DFT results

With r²SCAN+rVV10, we obtain for Sr4BiTe2Br (I4/mmm) an electron density of states mass of 0.76 m_e, an effective density of conduction states at 300 K of 1.7e+19 per cm³, a distance to the next conduction band of 0.00 eV, a hole mass of 0.53 m_e, a hole density of states mass of 0.83 m_e and an effective density of valence states at 300 K of 1.9e+19 per cm³. With r²SCAN+U, we obtain for monoclinic LiTiSi2O6 (C2/c, monoclinic) an electron density of states mass of 6.0 m_e, an effective density of conduction states at 300 K of 3.7e+20 per cm³, a distance to the next conduction band of its spin of 0.00 eV, a distance to the conduction bottom of the other spin of 0.57 eV, a hole mass of 15 m_e and a hole density of states mass of 11 m_e. With r²SCAN+rVV10, we obtain for KNaAuSb (Amm2) an electron density of states mass of 0.30 m_e, an effective density of conduction states at 300 K of 4.1e+18 per cm³, a distance to the next conduction band of 0.48 eV, a hole mass of 0.96 m_e, a hole density of states mass of 0.90 m_e and an effective density of valence states at 300 K of 2.1e+19 per cm³. With r²SCAN+rVV10, we obtain for monoclinic CsAgYCl5 (C2/c, monoclinic) an electron density of states mass of 0.68 m_e, an effective density of conduction states at 300 K of 1.4e+19 per cm³, a distance to the next conduction band of 0.52 eV, a hole mass of 2.6 m_e, a hole density of states mass of 2.3 m_e and an effective density of valence states at 300 K of 8.6e+19 per cm³. With r²SCAN+rVV10, we obtain for triclinic C18H10F6 (P-1, triclinic) an electron density of states mass of 2.4 m_e, an effective density of conduction states at 300 K of 9.4e+19 per cm³, a distance to the next conduction band of 1.39 eV, a hole mass of 0.50 m_e, a hole density of states mass of 2.3 m_e and an effective density of valence states at 300 K of 9e+19 per cm³. Calculations on Ra2FeWO6 (I4/mmm) with r²SCAN+U yield an electron density of states mass of 2.4 m_e, an effective density of conduction states at 300 K of 9.6e+19 per cm³, a distance to the next conduction band of its spin of 0.39 eV, a hole mass of 5.1 m_e, a hole density of states mass of 13 m_e and an effective density of valence states at 300 K of 1.2e+21 per cm³. With DFT (r2SCAN), we obtain for orthorhombic Sb6O13 (Imm2, orthorhombic) an electron density of states mass of 0.51 m_e, an effective density of conduction states at 300 K of 9.1e+18 per cm³, a distance to the next conduction band of 1.14 eV, a hole mass of 2.2 m_e, a hole density of states mass of 4.4 m_e and an effective density of valence states at 300 K of 2.3e+20 per cm³. Calculations on BaSr4Ti5O15 (P4/mmm) with DFT (r2SCAN) yield an electron density of states mass of 2.2 m_e, an effective density of conduction states at 300 K of 7.9e+19 per cm³, a distance to the next conduction band of 0.00 eV, a hole mass of 2.1 m_e, a hole density of states mass of 5.1 m_e and an effective density of valence states at 300 K of 2.9e+20 per cm³.